compound  symmetry  system  functional  E_vac − EF [eV]
Cs2AgF4  I4/mmm  (001) surface, 7.4 Å film  DFT-PBE  4.09
γ-titanium aluminide  P4/mmm, #123  (101) facet, 9.2 Å film  DFT-PBEsol  4.38